r²SCAN gives BiNbSe [C2/m] an ε<sub>1</sub> at 633 nm of 8.3 and an ε<sub>2</sub> at 633 nm of 17. r²SCAN predicts that Be<sub>13</sub>Pr [Fm-3c] has an ε<sub>1</sub> at 633 nm of 3.1 and an ε<sub>2</sub> at 633 nm of 15. r²SCAN gives Al<sub>11</sub>RhY [C2/m] an ε<sub>1</sub> at 633 nm of -21 and an ε<sub>2</sub> at 633 nm of 29. r²SCAN predicts that CrIr2Pd [R-3m] has an ε<sub>1</sub> at 633 nm of -15 and an ε<sub>2</sub> at 633 nm of 34. r²SCAN gives CuPd<sub>2</sub>Mg<sub>3</sub> [Cmmm] an ε<sub>1</sub> at 633 nm of -11 and an ε<sub>2</sub> at 633 nm of 5.3. r²SCAN gives AgCu<sub>4</sub>Pd<sub>5</sub> [P4/mmm] an ε<sub>1</sub> at 633 nm of -8.1 and an ε<sub>2</sub> at 633 nm of 19. r²SCAN predicts that Ga<sub>4</sub>Ni<sub>4</sub>Ca [P4<sub>2</sub>/nmc] has an ε<sub>1</sub> at 633 nm of -4.7 and an ε<sub>2</sub> at 633 nm of 14. r²SCAN gives BiSc<sub>2</sub>P [R-3m] an ε<sub>1</sub> at 633 nm of 11 and an ε<sub>2</sub> at 633 nm of 13.